[rev-vdW-DF2] BaAg₁₂ in C2/m, No. 12 (remark: doubtful): mean density of states in a window of roughly ±0.4 eV centred on EF = 0.276 states/eV per atom
[HSE06] Pt₂B in P6₃/mmc, No. 194, Ru replacing Pt, 1 in 16: mean density of states in a window of roughly ±0.4 eV centred on EF = 0.370 states/eV per atom